First-principles data

When Eu2SI2 (R-3m, #166) is calculated with r2SCAN+rVV10, the V/N is 34.6 Å³/atom.
When Ti(SeO3)2 (P2_1/c, #14) is calculated with r2SCAN shifted to the HSE06 gap, the photon energy at which the direct absorption coefficient reaches 1 μm⁻¹ is 4.18 eV, the calculated absorption onset relative to the band gap is 0.15 eV, the photon energy at which the direct absorption coefficient reaches 10 μm⁻¹ is 4.28 eV, the direct absorption coefficient at 589 nm is 0.00 per μm and the photovoltaic efficiency limit of a 0.5 μm film from direct optical transitions is 0.0 %.